DFT results

Q: What does PET-OMat-S (machine-learned potential) give for MoN$_4$Ta$_4$W$_3$ (I4mm, #107)?
A: The formation energy is -0.74 eV atom⁻¹.

Task: estimate the HSE result for the NiRu (11$\bar{2}$0) surface (P3m1, #156) (5.3 Å thick layer) (remark: doubtful).
Answer: work function Φ 4.22 eV

Task: estimate the LDA result for the GaPSbSr$_2$ (0 1 0) surface (P2$_1$/m, #11) (6.6 Å thick layer) (remark: doubtful: it includes the strain energy of another functional's geometry).
Answer: surface energy 0.76 J/m2

Q: What does LDA give for substitutional Pb on the Mo site (Pb$_{\mathrm{Mo}}$) in beta-Ge$_2$Mo (6.25% Pb doping)?
A: The density of states within about 0.4 eV of the Fermi energy is 0.298 states/eV per atom.

Q: What does r2SCAN+SOC give for Al$_4$CuPdY$_2$ (Amm2, #38)?
A: The density of states within about 0.4 eV of the Fermi energy is 0.305 states/eV per atom.

Q: What does r2SCAN+D3(BJ) give for a neutral Au vacancy in Au2In6Sn (P-3m1) (36-atom cell, from the pure elements) (remark: doubtful: it includes the strain energy of another functional's geometry)?
A: The formation energy is 1.38 eV.

Task: estimate the GGA-PBEsol result for NiTiZr$_2$ (P4mm, #99).
Answer: density of states within about 0.2 eV of the Fermi energy 0.985 states/eV per atom and average electron speed at the Fermi level 2.551 10⁵ m/s

Task: estimate the SCAN result for a neutral Nb antisite on the Be site (Nb$_{\mathrm{Be}}$) (12-fold site) in Be$_{12}$Nb (I4/mmm, #139) (52-atom host supercell, Nb-rich regime) (remark: doubtful: it includes the strain energy of another functional's geometry).
Answer: formation energy 3.59 eV